Relaxed structures from a DFT study of interstitial H near the interface of amorphous La2O3 on amorphous SiO2

They can include metastable forms and reference structures, such as a clean host or a free molecule. Learned potentials proposed many of the starting structures, and made any amorphous part.

A periodic cell (HLa36O124Si35, charge -1), relaxed in r2SCAN:
196
Lattice="11 0 0 0 11 0 0 0 26.0342" pbc="T T T"
O 4.617 5.783 0.04
La 4.921 10.475 0.02
Si 1.332 3.871 0.1
O 5.71 8.14 0.275
O 0.964 8.18 0.275
La 1.346 0.824 0.46
O 7.426 10.792 0.537
La 8.726 2.997 0.739
O 9.973 0.434 0.78
O 2.723 3.319 0.815
La 10.331 6.451 0.852
O 0.106 3.343 1.02
O 3.039 10.416 1.072
La 2.814 7.071 1.368
O 6.016 3.293 1.528
O 8.766 5.006 2.132
O 5.404 10.61 2.41
La 7.245 9.016 2.457
O 0.891 6.144 2.551
O 9.528 8.34 2.551
La 6.435 5.351 2.71
O 8.585 2.053 2.816
O 1.29 0.874 2.927
O 4.081 5.762 2.921
La 10.042 0.038 3.264
La 2.739 3.842 3.287
La 6.328 1.608 3.4
O 2.712 8.31 3.386
La 3.178 10.622 3.463
O 6.378 7.514 4.006
O 3.982 2.158 4.097
La 9.649 3.927 4.153
La 0.188 7.586 4.203
O 7.92 10.271 4.372
O 6.906 4.075 4.484
O 1.004 3.684 4.818
O 0.266 9.845 4.94
O 10.126 1.677 5.006
La 4.011 7.158 4.96
O 3.588 4.929 5.591
O 9.989 5.785 5.603
La 1.278 1.51 5.702
O 6.34 1.477 5.732
O 2.999 10.666 5.974
O 1.797 7.354 6.082
La 7.429 8.518 6.064
La 5.354 3.514 6.204
La 8.468 0.984 6.432
La 1.448 5.109 6.75
O 5.272 8.173 6.856
La 1.292 9.435 7.072
O 8.741 3.073 7.587
O 7.377 10.291 7.62
O 1.543 2.753 7.666
La 4.864 10.528 7.704
O 10.591 0.205 7.776
La 8.819 5.588 7.789
O 8.89 7.914 7.795
O 6.283 4.949 8.05
O 5.036 2.004 8.299
O 10.927 5.185 8.592
O 2.813 9.883 8.663
O 2.915 5.379 8.84
La 10.597 2.701 9.125
La 4.847 6.796 9.067
La 9.292 9.805 9.184
La 7.035 2.945 9.287
La 3.178 2.923 9.374
O 5.208 9.122 9.811
O 8.874 1.346 10.063
O 8.542 4.551 10.151
La 1.18 6.029 10.447
O 0.128 8.566 10.505
O 1.14 3.627 10.708
O 2.625 1.197 10.905
La 2.842 9.789 10.895
O 6.14 6.579 11.135
O 3.208 7.252 11.115
O 8.492 9.802 11.429
O 4.164 3.793 11.513
O 6.51 2.37 11.583
La 6.372 8.847 11.74
La 8.047 5.355 12.166
La 8.521 1.141 12.269
Si 5.373 3.158 12.412
O 4.813 10.523 12.442
La 1.98 2.566 12.576
O 10.645 6.24 12.636
La 10.291 8.738 12.663
La 4.26 6.088 12.807
O 0.026 1.383 12.999
O 1.94 5.059 13.143
O 1.573 9.662 13.066
O 5.996 4.428 13.185
O 8.832 3.366 13.274
O 4.589 2.075 13.39
O 8.197 7.616 13.434
Si 4.726 0.47 13.724
Si 0.575 5.613 13.816
O 5.697 7.668 13.938
O 9.487 10.66 14.027
Si 10.604 0.741 14.449
O 3.32 0.204 14.493
Si 2.064 10.161 14.51
O 6.09 0.315 14.619
O 10.784 4.465 14.655
Si 7.138 7.736 14.676
Si 9.472 3.483 14.751
O 0.967 6.826 14.885
O 0.862 0.02 15.214
O 9.974 2.022 15.261
O 2.57 8.851 15.338
O 3.524 6.285 15.402
O 7.308 9.145 15.483
O 8.328 4.097 15.739
Si 2.255 7.322 15.733
O 7.45 6.573 15.773
Si 6.71 10.567 15.943
O 5.684 4.729 16.156
Si 7.269 5.111 16.443
Si 4.257 5.34 16.586
O 7.83 0.485 16.652
O 3.167 4.204 16.925
O 5.476 10.363 16.976
O 2.117 7.316 17.345
O 4.502 6.369 17.816
O 1.235 2.508 17.876
H 10.721 4.162 17.894
Si 8.287 1.279 18.005
O 9.84 1.649 17.995
O 7.547 5.117 18.045
O 7.334 2.58 18.229
Si 2.5 3.399 18.192
Si 3.381 7.405 18.381
O 3.972 8.885 18.494
Si 5.212 9.908 18.501
Si 10.707 2.897 18.699
O 3.724 2.483 18.751
Si 7.864 3.878 19.082
O 6.56 9.184 19.087
O 7.99 0.348 19.293
O 2.053 4.519 19.319
O 4.845 0.181 19.428
O 9.351 3.622 19.565
O 2.923 6.925 19.826
Si 3.83 1.349 19.891
Si 7.675 9.958 19.986
O 0.341 2.366 20.209
O 9.083 9.19 20.238
O 2.411 0.677 20.253
O 7.019 4.078 20.483
Si 2.533 5.505 20.488
Si 1.035 1.166 20.993
O 3.851 4.815 21.128
O 0.021 10.899 21.064
O 4.404 2.135 21.211
O 0.428 8.298 21.158
Si 10.32 9.475 21.272
O 6.928 10.244 21.396
O 1.477 5.941 21.66
Si 4.304 3.546 21.994
Si 7.23 3.842 22.061
Si 1.383 7.49 22.186
O 2.932 8.036 22.216
O 1.532 1.576 22.507
O 7.872 2.399 22.492
O 5.718 3.865 22.714
O 9.645 9.432 22.739
O 8.028 5.034 22.797
Si 6.356 10.08 22.86
O 4.811 9.64 23.032
O 3.289 3.426 23.256
Si 3.923 8.338 23.43
O 6.369 0.502 23.644
O 0.871 7.767 23.699
O 7.236 8.993 23.674
Si 2.328 2.186 23.769
O 4.952 7.167 23.843
Si 7.532 1.636 23.887
Si 8.824 8.698 23.889
O 9.068 7.117 23.962
Si 8.338 5.686 24.243
O 8.812 0.848 24.523
O 3.312 1.333 24.745
O 0.983 10.336 24.721
O 1.225 2.896 24.763
O 3.078 8.68 24.789
Si 1.369 8.819 24.892
O 6.981 2.648 24.992
O 6.961 6.031 25.074
O 9.258 4.86 25.234
Si 5.575 6.85 25.333
O 9.218 9.299 25.339
La 4.839 3.503 25.625
Si 8.857 10.823 25.835
O 1.386 5.443 25.911

A periodic cell (HLa36O124Si35, charge +1), relaxed in r2SCAN:
196
Lattice="11 0 0 0 11 0 0 0 26.0342" pbc="T T T"
Si 1.341 3.889 0.062
La 4.872 10.427 0.087
O 5.696 8.082 0.246
O 0.921 8.197 0.334
La 1.31 0.853 0.478
O 7.374 10.843 0.574
O 9.944 0.43 0.802
La 8.683 2.984 0.776
O 2.7 3.335 0.835
O 0.087 3.27 0.875
La 10.305 6.444 0.918
O 2.977 10.414 1.093
La 2.792 7.023 1.386
O 6.114 3.261 1.546
O 8.766 4.971 2.186
O 5.357 10.538 2.44
La 7.239 8.968 2.467
O 0.888 6.083 2.591
O 9.51 8.29 2.573
O 8.591 2.031 2.842
La 6.466 5.301 2.836
O 1.277 0.924 2.914
O 4.101 5.717 2.907
La 10.04 0.033 3.285
La 2.712 3.812 3.33
La 6.343 1.503 3.441
O 2.696 8.275 3.395
La 3.105 10.602 3.491
O 6.399 7.479 4.035
O 4.065 2.193 4.08
La 9.641 3.893 4.209
La 0.202 7.569 4.223
O 7.893 10.274 4.343
O 6.976 4.012 4.582
O 0.994 3.631 4.88
O 0.335 9.846 4.911
O 10.097 1.641 5.035
La 4.012 7.139 4.959
O 3.582 4.909 5.59
O 10.019 5.779 5.625
O 6.269 1.371 5.786
La 1.213 1.48 5.808
O 3.007 10.675 5.972
O 1.818 7.343 6.097
La 7.413 8.54 6.077
La 5.317 3.455 6.198
La 8.444 1.005 6.473
La 1.44 5.103 6.762
O 5.258 8.17 6.852
La 1.313 9.416 7.071
O 8.728 3.093 7.582
O 10.589 0.178 7.72
O 1.503 2.769 7.734
O 7.383 10.295 7.656
La 4.859 10.573 7.666
La 8.806 5.6 7.756
O 8.889 7.924 7.785
O 6.266 4.947 8.061
O 5.009 2.02 8.311
O 10.913 5.223 8.602
O 2.788 9.992 8.664
O 2.905 5.391 8.847
La 4.84 6.787 9.012
La 10.563 2.793 9.187
La 9.309 9.816 9.159
La 7.008 2.964 9.273
La 3.162 2.941 9.399
O 5.172 9.128 9.78
O 8.862 1.352 10.049
O 8.583 4.526 10.134
La 1.169 6.078 10.43
O 0.154 8.574 10.515
O 1.139 3.679 10.751
La 2.838 9.818 10.876
O 2.625 1.229 10.952
O 6.137 6.569 11.105
O 3.193 7.286 11.108
O 8.508 9.822 11.424
O 4.173 3.827 11.547
O 6.539 2.448 11.602
La 6.367 8.861 11.648
La 8.039 5.346 12.112
La 8.511 1.136 12.237
Si 5.389 3.202 12.444
O 4.84 10.554 12.412
La 1.991 2.599 12.594
La 10.299 8.753 12.645
O 10.667 6.253 12.663
La 4.252 6.119 12.755
O 0.003 1.449 13.026
O 1.568 9.69 13.098
O 6 4.466 13.241
O 1.967 5.07 13.224
O 8.851 3.369 13.268
O 8.193 7.599 13.342
O 4.618 2.098 13.411
Si 4.742 0.486 13.696
Si 0.587 5.63 13.842
O 5.68 7.726 13.89
O 9.503 10.681 14.059
O 3.357 0.206 14.501
Si 10.607 0.775 14.455
Si 2.069 10.204 14.526
O 6.115 0.32 14.597
Si 7.139 7.748 14.566
Si 9.49 3.485 14.726
O 10.783 4.491 14.707
O 0.964 6.838 14.933
O 0.892 0.108 15.235
O 9.975 2.043 15.328
O 3.551 6.361 15.43
O 2.531 8.907 15.411
O 7.381 9.125 15.408
O 8.33 4.083 15.735
O 7.439 6.579 15.673
Si 2.246 7.367 15.754
Si 6.694 10.491 15.867
O 5.679 4.741 16.223
Si 7.271 5.139 16.331
Si 4.27 5.43 16.598
O 7.777 0.392 16.691
O 5.443 10.2 16.858
O 3.148 4.312 16.978
O 2.105 7.301 17.376
O 1.05 2.797 17.691
O 4.519 6.413 17.862
Si 8.276 1.112 18.02
O 7.658 5.197 17.954
O 9.895 1.298 18.086
O 7.646 2.603 18.171
Si 2.411 3.551 18.186
Si 3.354 7.413 18.418
Si 5.192 9.868 18.41
O 3.922 8.899 18.56
O 3.435 2.45 18.743
Si 10.882 2.375 18.7
O 9.869 3.824 18.824
Si 8.096 3.963 18.863
O 6.545 9.18 19.028
H 10.39 4.606 19.081
O 4.849 0.244 19.198
O 1.803 4.573 19.325
O 7.868 0.376 19.377
Si 3.799 1.288 19.812
O 2.884 6.89 19.848
Si 7.595 9.927 20.019
O 0.39 2.119 20.197
O 9.042 9.225 20.239
O 2.449 0.508 20.252
O 7.791 4.079 20.413
Si 2.449 5.498 20.519
O 3.735 4.664 20.998
Si 1.144 0.959 21.111
O 4.462 2.069 21.066
O 0.294 8.176 21.208
O 0.067 10.777 21.185
Si 10.243 9.397 21.343
O 6.801 10.144 21.394
O 1.436 5.906 21.719
Si 4.402 3.48 21.857
Si 7.476 3.819 21.998
O 5.886 3.94 22.233
O 2.832 8.056 22.235
Si 1.306 7.462 22.266
O 7.981 2.343 22.445
O 1.675 1.553 22.506
O 8.18 4.992 22.817
O 9.52 9.415 22.77
Si 6.263 10.094 22.889
O 4.711 9.682 23.049
O 3.559 3.302 23.222
Si 3.845 8.358 23.446
O 6.337 0.558 23.569
O 7.135 9.036 23.739
Si 2.479 2.176 23.793
O 4.893 7.189 23.797
O 0.793 7.752 23.761
Si 7.528 1.646 23.865
O 8.956 7.133 24.009
Si 8.714 8.708 23.958
Si 8.298 5.67 24.29
O 8.767 0.843 24.547
O 1.369 2.987 24.663
O 0.939 10.335 24.716
O 3.364 1.294 24.806
O 3.018 8.662 24.817
O 6.968 2.744 24.867
Si 1.313 8.824 24.95
O 6.836 5.924 24.974
O 9.209 4.896 25.317
Si 5.501 6.815 25.288
O 9.143 9.308 25.39
La 4.854 3.491 25.762
O 1.352 5.465 25.919
Si 8.806 10.84 25.878
O 4.503 5.768 25.996

A periodic cell (HLa36O124Si35, net moment 1 μB), relaxed in r2SCAN:
196
Lattice="11 0 0 0 11 0 0 0 26.0342" pbc="T T T"
Si 1.343 3.928 0.033
O 4.558 5.706 0.027
La 4.882 10.478 0.135
O 5.739 8.023 0.345
O 0.926 8.209 0.337
La 1.381 0.88 0.498
O 7.446 10.812 0.64
O 10.004 0.449 0.785
La 8.706 3.025 0.785
O 2.68 3.356 0.814
O 0.093 3.33 0.869
La 10.346 6.449 0.923
O 2.96 10.319 1.123
La 2.844 7.086 1.364
O 6.27 3.4 1.544
O 8.821 4.998 2.216
La 7.257 8.979 2.493
O 5.378 10.46 2.538
O 0.961 6.104 2.583
O 9.558 8.297 2.564
La 6.479 5.387 2.778
O 1.311 0.966 2.935
O 8.576 2.019 2.856
O 4.112 5.764 2.93
La 10.057 0.047 3.262
La 6.267 1.587 3.281
La 2.668 3.903 3.279
O 2.687 8.283 3.413
La 3.123 10.577 3.488
O 4.051 2.331 4.125
O 6.406 7.509 4.081
La 9.572 3.914 4.245
La 0.23 7.593 4.198
O 8.009 10.196 4.433
O 6.969 4.101 4.558
O 0.969 3.699 4.848
O 0.397 9.882 4.873
O 10.135 1.649 5.021
La 4.021 7.159 4.971
O 3.56 4.965 5.619
O 9.994 5.821 5.644
O 6.289 1.403 5.657
La 1.272 1.532 5.694
O 3.036 10.699 5.983
La 5.295 3.448 6.109
O 1.804 7.379 6.115
La 7.434 8.504 6.089
La 8.409 0.977 6.368
La 1.424 5.136 6.742
O 5.261 8.159 6.888
La 1.3 9.469 7.049
O 8.724 3.08 7.549
O 7.38 10.312 7.645
O 1.537 2.769 7.675
La 4.854 10.545 7.67
O 10.583 0.207 7.755
La 8.797 5.601 7.769
O 8.882 7.922 7.852
O 6.255 4.952 8.081
O 5.019 2.003 8.265
O 10.905 5.195 8.594
O 2.793 9.935 8.66
O 2.893 5.385 8.859
La 4.836 6.774 8.993
La 10.579 2.721 9.087
La 7.008 2.953 9.225
La 9.287 9.849 9.155
La 3.173 2.939 9.347
O 5.172 9.118 9.791
O 8.878 1.352 10.051
O 8.552 4.534 10.122
La 1.154 6.039 10.414
O 0.172 8.607 10.543
O 1.132 3.644 10.707
O 2.625 1.207 10.901
La 2.798 9.783 10.867
O 6.117 6.564 11.118
O 3.168 7.271 11.125
O 8.491 9.829 11.435
O 4.163 3.81 11.526
O 6.528 2.43 11.573
La 6.351 8.856 11.65
La 8.022 5.338 12.091
La 8.515 1.147 12.223
Si 5.38 3.183 12.418
O 4.8 10.518 12.435
La 1.986 2.576 12.537
La 10.29 8.754 12.639
La 4.242 6.101 12.742
O 10.659 6.244 12.655
O 0 1.452 13.039
O 1.549 9.707 13.11
O 5.989 4.441 13.226
O 1.948 5.041 13.223
O 8.838 3.373 13.274
O 8.186 7.586 13.347
O 4.608 2.079 13.387
Si 4.718 0.474 13.701
Si 0.575 5.622 13.836
O 5.671 7.702 13.903
O 9.49 10.689 14.066
O 3.336 0.22 14.521
Si 10.595 0.78 14.464
Si 2.05 10.214 14.538
O 6.087 0.312 14.609
Si 7.133 7.736 14.567
Si 9.475 3.491 14.731
O 10.756 4.51 14.723
O 0.961 6.839 14.919
O 0.872 0.108 15.257
O 9.964 2.051 15.335
O 3.54 6.365 15.426
O 2.518 8.914 15.417
O 7.372 9.12 15.403
O 8.312 4.075 15.745
O 7.439 6.58 15.691
Si 2.236 7.371 15.747
Si 6.679 10.48 15.868
O 5.665 4.747 16.218
Si 7.258 5.138 16.337
Si 4.259 5.44 16.593
O 7.761 0.387 16.688
O 5.441 10.175 16.872
O 3.139 4.324 16.982
O 2.094 7.304 17.371
O 1.041 2.812 17.671
O 4.511 6.426 17.855
Si 8.266 1.103 18.015
O 7.63 5.186 17.964
O 9.884 1.3 18.059
O 7.629 2.591 18.178
Si 2.402 3.555 18.184
Si 3.34 7.415 18.418
Si 5.185 9.861 18.426
O 3.907 8.9 18.573
O 3.425 2.446 18.726
Si 10.868 2.381 18.67
O 9.853 3.826 18.799
Si 8.079 3.952 18.869
H 10.369 4.602 19.079
O 6.531 9.175 19.058
O 4.841 0.247 19.196
O 1.798 4.565 19.334
O 7.879 0.357 19.371
Si 3.789 1.292 19.807
O 2.869 6.884 19.842
Si 7.596 9.92 20.038
O 2.435 0.516 20.24
O 0.372 2.126 20.165
O 9.04 9.204 20.247
O 7.799 4.062 20.42
Si 2.442 5.496 20.528
O 3.736 4.671 21.001
Si 1.123 0.972 21.088
O 4.453 2.077 21.052
O 0.05 10.787 21.149
O 0.323 8.194 21.213
Si 10.25 9.397 21.344
O 6.817 10.164 21.415
O 1.423 5.907 21.721
Si 4.4 3.482 21.862
Si 7.484 3.797 22.011
O 5.891 3.927 22.223
Si 1.32 7.464 22.282
O 2.865 8.006 22.262
O 7.985 2.313 22.438
O 1.63 1.594 22.473
O 8.194 4.967 22.823
O 9.533 9.438 22.77
Si 6.269 10.097 22.912
O 4.725 9.656 23.042
O 3.55 3.295 23.214
Si 3.866 8.339 23.484
O 6.327 0.565 23.588
Si 2.441 2.191 23.772
O 0.789 7.778 23.762
O 7.155 9.052 23.758
Si 7.547 1.631 23.876
O 8.973 7.137 23.941
O 4.908 7.184 23.878
Si 8.736 8.712 23.958
Si 8.327 5.679 24.283
O 8.769 0.799 24.545
O 1.346 3.025 24.636
O 0.938 10.357 24.727
O 3.291 1.262 24.758
O 3.011 8.669 24.823
O 7.031 2.76 24.861
O 6.889 5.947 24.986
Si 1.314 8.848 24.959
O 9.26 4.925 25.306
Si 5.533 6.774 25.361
O 9.181 9.291 25.393
La 4.871 3.342 25.806
O 1.376 5.504 25.89
Si 8.854 10.826 25.897

A periodic cell (HLa36O124Si35, charge -1), relaxed in r2SCAN:
196
Lattice="11 0 0 0 11 0 0 0 26.0342" pbc="T T T"
Si 1.405 3.872 0.046
O 4.615 5.757 0.024
La 4.939 10.438 0.042
O 5.762 8.086 0.278
O 0.986 8.192 0.353
La 1.374 0.847 0.462
O 7.447 10.804 0.569
O 10.007 0.415 0.81
La 8.759 2.974 0.757
O 2.774 3.329 0.81
O 0.161 3.272 0.896
La 10.363 6.435 0.881
O 3.063 10.444 1.091
La 2.849 7.032 1.379
O 6.107 3.267 1.508
O 8.817 4.959 2.172
O 5.421 10.561 2.433
O 9.541 8.271 2.548
La 7.269 8.98 2.478
O 0.946 6.096 2.569
La 6.472 5.333 2.725
O 8.612 2.025 2.834
O 1.312 0.883 2.934
O 4.12 5.715 2.926
La 10.071 0.014 3.275
La 2.722 3.823 3.299
La 6.35 1.57 3.385
O 2.765 8.287 3.388
La 3.184 10.602 3.48
O 6.406 7.477 4.019
O 4.023 2.157 4.082
La 9.607 3.888 4.225
La 0.202 7.543 4.207
O 7.953 10.222 4.389
O 6.933 4.064 4.494
O 0.986 3.656 4.835
O 0.305 9.806 4.917
O 10.133 1.625 5.022
La 4.03 7.12 4.967
O 3.573 4.889 5.586
O 9.988 5.788 5.619
La 1.277 1.483 5.727
O 6.371 1.459 5.701
O 2.993 10.659 6.002
O 1.81 7.323 6.074
La 7.446 8.484 6.089
La 5.341 3.469 6.181
La 8.47 0.941 6.441
La 1.439 5.087 6.753
O 5.283 8.139 6.855
La 1.282 9.394 7.073
O 8.748 3.059 7.546
O 7.37 10.259 7.63
O 1.534 2.736 7.674
La 4.852 10.468 7.735
O 10.601 0.183 7.777
La 8.804 5.57 7.799
O 8.915 7.902 7.833
O 6.26 4.912 8.039
O 5.021 1.964 8.271
O 10.915 5.168 8.591
O 2.808 9.748 8.666
O 2.901 5.352 8.841
La 10.582 2.682 9.121
La 4.825 6.768 9.072
La 7.021 2.91 9.25
La 9.301 9.803 9.213
La 3.177 2.899 9.363
O 5.213 9.086 9.792
O 8.844 1.319 10.045
O 8.524 4.512 10.107
La 1.17 5.976 10.448
O 0.178 8.669 10.561
O 1.134 3.593 10.676
O 2.582 1.157 10.86
La 2.739 9.742 10.909
O 6.104 6.553 11.116
O 3.164 7.23 11.157
O 8.476 9.796 11.449
O 6.462 2.391 11.55
O 4.097 3.782 11.527
La 6.336 8.828 11.723
La 7.989 5.341 12.114
La 8.465 1.127 12.258
Si 5.326 3.154 12.406
O 10.543 6.188 12.5
O 4.775 10.492 12.459
La 1.962 2.526 12.551
La 10.283 8.738 12.7
La 4.191 6.068 12.863
O 10.929 1.513 13.008
O 1.809 4.994 13.121
O 1.521 9.781 13.105
O 5.933 4.42 13.197
O 8.718 3.351 13.255
O 4.556 2.049 13.371
O 8.174 7.582 13.361
Si 4.716 0.451 13.733
Si 0.442 5.611 13.73
O 5.68 7.649 13.92
O 9.501 10.703 14.04
Si 10.56 0.841 14.455
O 3.35 0.178 14.564
O 6.117 0.346 14.591
Si 7.137 7.734 14.615
Si 2.016 10.237 14.565
Si 9.325 3.524 14.734
O 10.588 4.573 14.657
O 0.837 6.927 14.66
O 0.868 0.218 15.217
O 9.876 2.091 15.298
O 3.366 6.357 15.319
O 2.368 8.907 15.423
O 7.361 9.166 15.354
O 8.133 4.098 15.693
O 7.487 6.624 15.745
Si 2.05 7.338 15.682
Si 6.709 10.529 15.89
O 5.552 4.996 16.285
Si 7.171 5.199 16.422
O 7.82 0.395 16.693
Si 4.092 5.636 16.673
O 5.464 10.249 16.869
O 3.098 4.382 17.011
O 1.773 7.124 17.226
O 1.002 2.905 17.752
O 4.151 6.74 17.798
Si 8.318 1.15 18.029
O 7.609 5.165 17.999
O 9.926 1.348 18.063
O 7.584 2.587 18.182
Si 2.42 3.548 18.204
Si 5.216 9.885 18.431
Si 2.814 7.777 18.465
O 3.463 2.364 18.565
O 3.939 9.003 18.598
Si 10.785 2.536 18.756
H 1.717 8.74 18.809
O 9.777 3.806 18.948
Si 8.156 3.931 18.894
O 6.607 9.198 19
O 4.977 0.292 19.241
O 7.964 0.366 19.388
O 2.018 4.41 19.524
Si 3.856 1.327 19.737
O 2.772 6.905 19.859
Si 7.662 9.916 19.991
O 0.377 2.093 20.209
O 9.096 9.186 20.241
O 2.53 0.553 20.252
O 7.618 4.04 20.419
Si 2.562 5.519 20.569
O 4.465 2.216 20.963
Si 1.179 0.957 21.052
O 3.953 4.884 21.127
O 0.173 10.707 21.161
O 0.32 8.091 21.26
Si 10.319 9.354 21.314
O 6.873 10.104 21.391
O 1.571 5.854 21.842
Si 4.447 3.552 21.861
Si 7.484 3.797 22
Si 1.382 7.417 22.28
O 2.889 8.083 22.271
O 5.921 3.827 22.445
O 1.677 1.502 22.506
O 8.069 2.35 22.481
O 8.194 4.991 22.81
O 9.597 9.412 22.76
Si 6.353 10.063 22.882
O 4.801 9.667 23.115
O 3.525 3.314 23.182
Si 3.909 8.349 23.467
O 6.431 0.526 23.576
Si 2.492 2.156 23.745
O 7.219 9.005 23.748
O 4.945 7.17 23.84
O 0.875 7.737 23.791
Si 7.614 1.624 23.868
Si 8.807 8.692 23.939
O 9.048 7.114 24.02
Si 8.365 5.658 24.269
O 8.855 0.825 24.556
O 1.394 2.944 24.674
O 3.414 1.302 24.771
O 1.008 10.325 24.753
O 7.048 2.676 24.925
O 3.093 8.659 24.855
O 6.926 5.939 25.008
Si 1.382 8.808 24.958
O 9.273 4.868 25.297
Si 5.581 6.815 25.317
O 9.232 9.287 25.381
La 4.908 3.481 25.647
O 1.418 5.45 25.908
Si 8.882 10.812 25.872

A periodic cell (HLa36O124Si35, charge +1), relaxed in r2SCAN:
196
Lattice="11 0 0 0 11 0 0 0 26.0342" pbc="T T T"
La 4.906 10.395 0.043
Si 1.352 3.843 0.073
O 5.722 8.042 0.242
O 0.938 8.151 0.344
La 1.34 0.81 0.465
O 7.424 10.756 0.592
La 8.711 2.934 0.746
O 9.992 0.338 0.822
O 2.732 3.313 0.822
O 0.113 3.256 0.941
La 10.324 6.399 0.876
O 3.022 10.396 1.077
La 2.806 6.973 1.358
O 6.098 3.218 1.54
O 8.766 4.962 2.148
La 7.262 8.93 2.426
O 5.393 10.51 2.429
O 0.878 6.033 2.587
O 9.547 8.326 2.619
O 8.624 1.999 2.824
La 6.476 5.24 2.809
O 1.317 0.889 2.938
O 4.116 5.704 2.909
La 10.063 0 3.288
La 2.755 3.777 3.288
La 6.379 1.467 3.421
O 2.673 8.25 3.376
La 3.151 10.573 3.459
O 6.422 7.452 4.022
O 4.123 2.209 4.093
La 9.745 3.879 4.106
La 0.247 7.569 4.201
O 7.894 10.299 4.319
O 7.019 3.941 4.567
O 1.066 3.589 4.869
La 4.045 7.148 4.925
O 10.127 1.654 5.024
O 0.334 9.848 4.992
O 3.636 4.932 5.599
O 10.115 5.739 5.562
O 6.211 1.288 5.825
La 1.233 1.458 5.81
O 3.063 10.62 5.923
La 7.416 8.578 6.024
O 1.871 7.36 6.134
La 5.334 3.439 6.154
La 8.443 1.045 6.434
La 1.497 5.091 6.721
O 5.265 8.198 6.825
La 1.381 9.431 7.07
O 8.729 3.113 7.565
La 8.862 5.617 7.634
O 7.423 10.318 7.647
La 4.895 10.664 7.579
O 10.6 0.303 7.735
O 1.591 2.775 7.742
O 8.931 7.942 7.682
O 6.297 5.015 8.005
O 5.045 2.094 8.334
O 10.956 5.209 8.527
O 2.763 10.323 8.665
O 2.946 5.402 8.885
La 4.863 6.788 8.918
La 10.591 2.776 9.126
La 9.351 9.827 9.076
La 7.029 3.067 9.249
La 3.186 2.984 9.435
O 5.103 9.144 9.701
O 8.814 1.471 10.042
O 8.647 4.68 10.019
La 1.107 6.114 10.372
O 0.056 8.491 10.4
O 1.157 3.69 10.733
La 2.973 9.966 10.829
O 2.776 1.355 11.086
O 6.083 6.532 11.096
O 3.102 7.389 11.09
O 8.545 9.896 11.322
La 6.42 8.898 11.502
O 6.607 2.781 11.642
O 4.211 4 11.854
La 8.151 5.441 11.966
La 8.471 1.164 12.197
O 5.1 10.748 12.255
La 1.94 2.685 12.643
Si 5.441 3.287 12.608
O 10.564 6.301 12.628
La 10.297 8.803 12.568
La 4.11 6.308 12.699
O 10.952 1.451 12.871
O 1.59 9.698 12.98
O 8.925 3.447 13.083
O 1.84 5.137 13.216
O 8.106 7.74 13.179
O 4.814 2.119 13.55
O 6.137 4.471 13.597
Si 4.892 0.477 13.658
O 5.572 7.983 13.688
Si 0.465 5.7 13.845
O 9.535 10.672 14.002
O 3.461 0.12 14.326
Si 10.614 0.81 14.338
Si 7.018 7.792 14.387
Si 2.1 10.228 14.402
O 6.209 0.202 14.594
Si 9.402 3.508 14.614
O 10.616 4.603 14.722
O 0.85 6.929 14.899
O 0.98 0.242 15.053
Si 6.709 4.798 15.143
O 7.108 6.351 15.15
O 9.942 2.075 15.176
O 2.46 8.95 15.348
O 3.425 6.389 15.376
O 8.034 3.928 15.454
O 7.34 8.966 15.47
Si 2.148 7.423 15.733
Si 6.744 10.402 15.911
O 5.38 4.587 16.043
Si 4.076 5.389 16.543
O 7.844 0.293 16.699
O 2.931 4.326 16.941
O 5.466 10.185 16.882
O 2.049 7.363 17.349
O 0.936 2.815 17.773
O 4.431 6.361 17.787
Si 8.275 1.125 18.015
O 9.885 1.272 18.126
O 7.591 2.596 18.08
O 7.619 5.197 18.143
Si 2.328 3.499 18.197
Si 3.312 7.398 18.389
Si 5.189 9.853 18.434
O 3.93 8.862 18.531
O 3.417 2.375 18.597
H 7.423 6.002 18.625
Si 10.729 2.48 18.804
Si 8.126 3.88 18.927
O 9.746 3.757 18.984
O 6.53 9.151 19.069
O 4.827 0.216 19.227
O 7.808 0.381 19.367
O 1.947 4.469 19.442
Si 3.766 1.301 19.759
O 2.853 6.883 19.821
Si 7.59 9.941 20.026
O 2.434 0.524 20.244
O 9.031 9.221 20.243
O 0.342 2.107 20.261
O 7.556 3.873 20.443
Si 2.517 5.488 20.557
O 4.397 2.151 20.991
Si 1.115 0.949 21.098
O 3.88 4.81 21.102
O 0.285 8.125 21.216
O 0.085 10.722 21.186
Si 10.249 9.362 21.333
O 6.815 10.145 21.421
O 1.496 5.882 21.759
Si 4.387 3.498 21.883
Si 7.43 3.694 22.029
O 2.834 8.057 22.244
Si 1.314 7.432 22.265
O 1.646 1.468 22.536
O 7.996 2.243 22.504
O 5.86 3.775 22.455
O 8.158 4.895 22.808
O 9.536 9.368 22.773
Si 6.29 10.027 22.911
O 4.736 9.63 23.095
O 3.453 3.304 23.194
Si 3.853 8.309 23.455
O 6.365 0.459 23.663
O 7.158 8.94 23.731
Si 2.445 2.136 23.78
O 4.892 7.129 23.806
O 0.805 7.72 23.77
Si 7.564 1.552 23.912
Si 8.743 8.629 23.942
O 8.988 7.052 23.979
Si 8.314 5.596 24.258
O 8.82 0.762 24.578
O 1.333 2.905 24.705
O 0.958 10.294 24.746
O 3.38 1.288 24.792
O 3.033 8.608 24.837
O 7.012 2.632 24.944
O 6.865 5.877 24.974
Si 1.328 8.778 24.954
O 9.23 4.832 25.298
Si 5.529 6.768 25.286
O 9.168 9.21 25.392
La 4.882 3.446 25.686
O 1.36 5.42 25.912
Si 8.858 10.747 25.891
O 4.543 5.72 26.016
